First-principles data

| Crystal | Symmetry | Case | Functional | Remark | Result |
|---|---|---|---|---|---|
| MgO | Fm-3m | Sc on Mg's site next to Ti on Mg's site, in its lowest form at each charge | HSE06 hybrid DFT | the pair may not be bound; the supercell may bias an open shell's anisotropy; not checked against measurements | minimum dE_f/dε over defect orientations for biaxial tensile strain in the (001) plane, q = +2, EF at the VBM -130 meV/%; biaxial strain coefficient of the defect formation energy ((001) plane, tensile positive), highest value over all orientations, charge state +2, Fermi energy at the valence-band edge -103 meV/%; rate of change of the formation energy with uniaxial-stress tensile strain along [110], q = +2, Fermi energy at the valence band edge, lowest value over orientations -66 meV/%; max ∂E_form/∂ε for [110] uniaxial stress, tension positive, maximum taken over orientations, charge state q = +2, εF = VBM -49 meV/% |
| alpha-quartz silicon dioxide | No. 154 | hafnium-carbon pair (Hf_Si–C_Si), lowest-energy structure taken separately for each charge | DD-r2SCAN | the supercell may bias an open shell's anisotropy; not checked against measurements | gradient of formation energy against tensile biaxial strain, (001) plane, charge +1, p-type limit (EF at VBM) -87 meV/%; rate of change of the formation energy with uniaxial-stress tensile strain along [100], q = +1, Fermi energy at the valence band edge, lowest value over orientations -47 meV/%; max ∂E_form/∂ε for [100] uniaxial stress, tension positive, maximum taken over orientations, charge state q = +1, εF = VBM -19 meV/% |
| theta-Al2O3 | C2/m | Hf on Al's site next to a vacancy of Al, in its lowest form at each charge | HSE06 hybrid DFT | the supercell may bias an open shell's anisotropy; not checked against measurements | gradient of formation energy against tensile biaxial strain, (001) plane, charge -1, p-type limit (EF at VBM) 4 meV/%; dE^f/dε under [100] uniaxial tension, charge state -1, EF = EV -86 meV/% |
| baddeleyite-type hafnia | - | tungsten-calcium pair (W_Hf–Ca_Hf), lowest-energy structure taken separately for each charge | r2SCAN meta-GGA | the supercell may bias an open shell's anisotropy; not checked against measurements | gradient of formation energy against tensile biaxial strain, (001) plane, charge -1, p-type limit (EF at VBM) -91 meV/%; dE^f/dε under [100] uniaxial tension, charge state -1, EF = EV -67 meV/% |
| monoclinic zirconium dioxide | No. 14 | vacancy-strontium pair (v_O–Sr_Zr), lowest-energy structure taken separately for each charge | r2SCAN meta-GGA | the supercell may bias an open shell's anisotropy; not checked against measurements | gradient of formation energy against tensile biaxial strain, (001) plane, charge -1, p-type limit (EF at VBM) -174 meV/%; dE^f/dε under [100] uniaxial tension, charge state -1, EF = EV -65 meV/% |
| cassiterite (stannic oxide) | - | vacancy-niobium pair (v_Sn–Nb_Sn), lowest-energy structure taken separately for each charge | DD-r2SCAN | the supercell may bias an open shell's anisotropy; not checked against measurements | gradient of formation energy against tensile biaxial strain, (001) plane, charge -2, p-type limit (EF at VBM) -200 meV/%; rate of change of the formation energy with uniaxial-stress tensile strain along [100], q = -2, Fermi energy at the valence band edge, lowest value over orientations -49 meV/%; max ∂E_form/∂ε for [100] uniaxial stress, tension positive, maximum taken over orientations, charge state q = -2, εF = VBM -31 meV/% |
| beta-gallium(III) oxide | - | magnesium-iron pair (Mg_Ga–Fe_Ga), lowest-energy structure taken separately for each charge | HSE06 hybrid DFT | the supercell may bias an open shell's anisotropy; not checked against measurements | gradient of formation energy against tensile biaxial strain, (001) plane, charge -1, p-type limit (EF at VBM) -80 meV/%; dE^f/dε under [100] uniaxial tension, charge state -1, EF = EV -24 meV/% |
| rhombohedral LAO | No. 167 | chromium substitutional on aluminum (Cr_Al), lowest-energy structure taken separately for each charge | DD-r2SCAN | rough, as the host's stress is far from linear; the supercell may bias an open shell's anisotropy; not checked against measurements | rate of change of formation energy with (001) in-plane biaxial tensile strain at charge 0 -106 meV/%; slope of defect formation energy vs. axial tensile strain, uniaxial stress in the [100] direction, q = 0 -25 meV/% |
| zircon-type hafnium orthosilicate | - | silicon-boron pair (Si_Hf–B_Si), lowest-energy structure taken separately for each charge | HSE06 hybrid DFT | the supercell may bias an open shell's anisotropy; not checked against measurements | gradient of formation energy against tensile biaxial strain, (001) plane, charge -2, p-type limit (EF at VBM) 55 meV/%; rate of change of the formation energy with uniaxial-stress tensile strain along [100], q = -2, Fermi energy at the valence band edge, lowest value over orientations -19 meV/%; max ∂E_form/∂ε for [100] uniaxial stress, tension positive, maximum taken over orientations, charge state q = -2, εF = VBM 71 meV/% |